Calculated properties

According to hybrid DFT (HSE06), an antimony interstitial in SrMg$_{2}$Sb$_{2}$ (P$\bar{3}$m1, trigonal) (remark: further charges may be stable) has a transition level above valence band (+3/+2) of 0.27 eV, a transition level below conduction band (+3/+2) of 1.23 eV, a transition level above valence band (+2/+1) of 0.42 eV, a transition level below conduction band (+2/+1) of 1.08 eV, a transition level above valence band (+1/-1) of 0.89 eV and a transition level below conduction band (+1/-1) of 0.61 eV.
According to hybrid DFT (HSE06), aluminum replacing silicon adjacent to an oxygen interstitial in β-silicon nitride (P6$_{3}$/m, hexagonal) (remark: the host may rearrange around Al_Si–O_i(-3)) has a transition level above valence band (-1/-3) of 2.99 eV and a transition level below conduction band (-1/-3) of 2.79 eV.
According to DD-RSH-CAM, an oxygen interstitial in barium metatantalate (P$\bar{3}$1m, trigonal) (remark: further charges may be stable) has a transition level above valence band (0/-2) of 4.01 eV and a transition level below conduction band (0/-2) of 3.62 eV.
According to DD-RSH-CAM, Sr vacancy in SrTiSiO5 (C2/c) (remark: further charges may be stable) has a transition level above valence band (+4/+2) of 1.75 eV, a transition level below conduction band (+4/+2) of 4.40 eV, a transition level above valence band (+2/-1) of 2.10 eV, a transition level below conduction band (+2/-1) of 4.05 eV, a transition level above valence band (-1/-2) of 2.31 eV and a transition level below conduction band (-1/-2) of 3.84 eV.
At the r2SCAN with HSE06 band edges level, Ag vacancy in AgCu2PS4 (Pmn21) shows a transition level above valence band (0/-1) of 0.11 eV and a transition level below conduction band (0/-1) of 2.31 eV.
At the PBE0 level, Al on Si's site next to a vacancy of O in HfSiO4 (I41/amd) shows a transition level above valence band (+2/+1) of 0.92 eV, a transition level above valence band (+1/0) of 4.32 eV, a transition level above valence band (0/-1) of 4.54 eV, a transition level above valence band (-1/-2) of 7.28 eV and a transition level above valence band (-2/-3) of 7.36 eV.
At the DD-RSH-CAM level, interstitial Ga in hexagonal Ga2S3 (P61) shows a transition level above valence band (+3/+1) of 2.08 eV, a transition level below conduction band (+3/+1) of 1.43 eV, a transition level above valence band (+1/0) of 2.36 eV, a transition level below conduction band (+1/0) of 1.15 eV, a transition level above valence band (0/-1) of 3.14 eV and a transition level below conduction band (0/-1) of 0.37 eV.
According to hybrid DFT (HSE06), a boron-on-nitrogen antisite defect adjacent to a boron-on-nitrogen antisite defect in h-boron nitride (P6$_{3}$/mmc, hexagonal) has a transition level above valence band (+1/0) of 0.80 eV, a transition level below conduction band (+1/0) of 4.76 eV, a transition level above valence band (0/-1) of 3.88 eV, a transition level below conduction band (0/-1) of 1.67 eV, a transition level above valence band (-1/-2) of 4.96 eV and a transition level below conduction band (-1/-2) of 0.59 eV.
At the r2SCAN with HSE06 band edges level, a hydrogen interstitial in barium dititanate (Pnma, orthorhombic) shows a transition level above valence band (+1/0) of 3.77 eV and a transition level below conduction band (+1/0) of 0.76 eV.
At the DFT (r2SCAN) level, N on O's site in monoclinic ZrO2 (P21/c) shows a transition level above valence band (+5/+4) of 0.12 eV, a transition level above valence band (+4/+2) of 0.67 eV and a transition level above valence band (+2/-1) of 1.06 eV.
According to hybrid DFT (HSE06), gallium replacing indium adjacent to titanium replacing indium in bixbyite indium sesquioxide has a transition level above valence band (+2/+1) of 0.37 eV and a transition level below conduction band (+2/+1) of 2.23 eV.
At the DD-RSH-CAM level, selenium replacing arsenic in zinc metaarsenite (P2$_{1}$/c, monoclinic) (site 4e at 0.49 0.72 0.91) shows a transition level above valence band (+1/-1) of 3.84 eV and a transition level below conduction band (+1/-1) of 2.18 eV.
According to hybrid DFT (HSE06), a vacancy on the selenium sublattice in BaLaAgSe$_{2}$S (Cmcm, orthorhombic) (remark: further charges may be stable) has a transition level above valence band (+2/+1) of 1.22 eV, a transition level below conduction band (+2/+1) of 1.09 eV, a transition level above valence band (+1/0) of 1.60 eV and a transition level below conduction band (+1/0) of 0.71 eV.
At the r2SCAN with HSE06 band edges level, a vacancy on the silicon sublattice in olivine-type calcium thiosilicate (remark: further charges may be stable) shows a transition level above valence band (-3/-4) of 3.01 eV and a transition level below conduction band (-3/-4) of 1.24 eV.
According to hybrid DFT (HSE06), lithium replacing zinc in ordered Mg$_{0.125}$Zn$_{0.875}$Se (F$\bar{4}$3m, cubic) (site 4b at 0.5 0.5 0.5) has a transition level above valence band (+1/0) of 0.03 eV, a transition level below conduction band (+1/0) of 2.46 eV, a transition level above valence band (0/-1) of 0.13 eV and a transition level below conduction band (0/-1) of 2.36 eV.
At the DFT (r2SCAN) level, titanium replacing silicon adjacent to a vacancy on the silicon sublattice in 4H-silicon carbide (P6$_{3}$mc, hexagonal) (remark: Ti_Si–v_Si can rearrange into a lower defect) shows a transition level above valence band (-2/-3) of 2.26 eV.
According to r2SCAN with HSE06 band edges, C on As's site in B2AsP (P-4m2) has a transition level above valence band (0/-1) of 0.06 eV and a transition level below conduction band (0/-1) of 1.75 eV.
According to hybrid DFT (HSE06), strontium replacing silver in Ag$_{4}$CdSi$_{2}$S$_{7}$ (Cc, monoclinic) (site 4a at 0 0.1 0) has a transition level above valence band (+1/-1) of 2.20 eV and a transition level below conduction band (+1/-1) of 0.18 eV.
At the r2SCAN with HSE06 band edges level, a titanium interstitial in ordered Hf$_{0.25}$Ti$_{0.75}$O$_{2}$ (P$\bar{1}$, triclinic) (remark: further charges may be stable) shows a transition level above valence band (+4/+3) of 2.40 eV, a transition level below conduction band (+4/+3) of 1.66 eV, a transition level above valence band (+3/+2) of 3.06 eV and a transition level below conduction band (+3/+2) of 1.00 eV.
At the hybrid DFT (HSE06) level, cobalt replacing magnesium in CaMg$_{3}$GeN$_{4}$ (Cm, monoclinic) (site 2a at 0.34 0 0.54) (remark: further charges may be stable) shows a transition level above valence band (+1/0) of 0.93 eV and a transition level below conduction band (+1/0) of 1.39 eV.
According to hybrid DFT (HSE06), lanthanum replacing hafnium adjacent to silicon replacing hafnium in polar orthorhombic hafnium dioxide (Pca2$_{1}$, orthorhombic) (remark: the host may rearrange around La_Hf–Si_Hf(+1)) has a transition level above valence band (+1/0) of 0.60 eV and a transition level below conduction band (+1/0) of 5.49 eV.
At the hybrid DFT (HSE06) level, O vacancy in Nb2P4O15 (P21) (site 2a at 0.48 0.77 0.72) (remark: further charges may be stable) shows a transition level above valence band (+2/+1) of 3.38 eV, a transition level below conduction band (+2/+1) of 1.97 eV, a transition level above valence band (+1/0) of 4.01 eV and a transition level below conduction band (+1/0) of 1.33 eV.
At the hybrid DFT (HSE06) level, barium replacing cesium in CsMgH$_{3}$ (R$\bar{3}$m, rhombohedral) (site 6c at 0 0 0.21) (remark: further charges may be stable) shows a transition level above valence band (+1/0) of 3.59 eV and a transition level below conduction band (+1/0) of 0.09 eV.
According to r2SCAN with HSE06 band edges, a hydrogen interstitial in ZnMo$_{2}$O$_{7}$ (P2$_{1}$, monoclinic) has a transition level above valence band (+1/0) of 3.48 eV, a transition level below conduction band (+1/0) of 1.37 eV, a transition level above valence band (0/-1) of 4.57 eV and a transition level below conduction band (0/-1) of 0.28 eV.